{"compound": "BaSrS2O8", "space_group": "P-3m1", "system": "N substituting for O (1-fold site), 1 in 24", "method": "rMS-RPBEl", "net spin moment of the cell [μB]": 1, "largest spin moment on one atom [μB]": 0.526}